Computed values

crystal  space group  system  method  result
Na₄Fe₂BeAs₄  No. 121  -  PBE0  PBE0 band gap 1.66 eV
Cs₆PdPt₂  No. 71  -  PBE  magnetization M 0.00 Bohr magnetons per atom
CePt₄Al₄  No. 194  -  r2SCAN  crystal density 10.72 g/cm^3; E_compound − E_competing phases 54 meV per atom; atomisation energy per atom 5.64 eV/atom; N(EF) 0.70 per eV per atom
RbNi₄As₂  No. 166  -  r2SCAN  crystal density 6.50 g/cm^3; atomisation energy per atom 3.88 eV/atom; N(EF) 0.85 per eV per atom
UCo  No. 199  -  PBE  enthalpy of formation -0.26 eV/atom
Cs₂KMnF₆  No. 139  -  PBE  maximum magnetic moment on an individual atom 3.20 μB; Js 0.24 T; E(lowest non-FM order) − E(FM) 0.0 meV per magnetic atom
Zn₂CoO₄  No. 74  -  PBE  crystal density 5.78 g/cm^3; E_compound − E_competing phases 47 meV per atom; atomisation energy per atom 3.99 eV/atom; N(EF) 0.51 per eV per atom
TiRuBe  No. 62  spin polarization neglected  r2SCAN  crystal density 6.84 g/cm^3; atomisation energy per atom 5.30 eV/atom; N(EF) 0.499 per eV per atom